Simulation summary

crystal	symmetry	system	method	result	experiment
rhombohedral Ba2BiTaO6	No. 148	under biaxial strain of +2% in the (10-10) plane	HSE06+BSE	refractive index n at 589 nm with electron-hole interaction 2.470	-
AsP3Te6	Cm	-	HSE06+D3(BJ)	ΔEf 0.10 eV per atom	-
rhombohedral NiPtO3	No. 148	-	RS-DDH	calculated lowest direct band-gap energy E_dir 2.790 eV; largest atomic spin magnetic moment 1.640 μB	-
wurtzite cadmium sulfide	-	under uniaxial strain of +3% in the [0001] direction	r²SCAN	a-axis lattice constant 4.128 Å; unit-cell edge length c 6.977 Å; mass density 4.661 g/cm³; nearest-neighbor distance averaged over all atoms 2.554 Å; minimum distance from S to its nearest neighbors 2.554 Å; distance from sulfur to the furthest atom in its first coordination sphere 2.570 Å	unstrained CdS (P63mc): density 4.82 g/cm³ (300 K); unstrained CdS (hexagonal, P63mc): a = 4.136, c = 6.713 Å
Hg5SSeTe3	Cm	-	r²SCAN	max. Γ phonon freq. (computed cell) 230.8 1/cm	-
orthorhombic SrCaRu4P4	No. 65	-	LDA	calculated bandgap energy 0.00 eV	-
InTaO4	Cmmm	+4.5% shear strain between [010] and [100]	LDA	mean high-frequency relative permittivity 5.095; directionally averaged long-wavelength refractive index 2.257	-
cubic MgTiF6 (magnesium hexafluorotitanate)	No. 225	at the lattice parameters of MgZrF6	PBEsol	static k value 9.4	-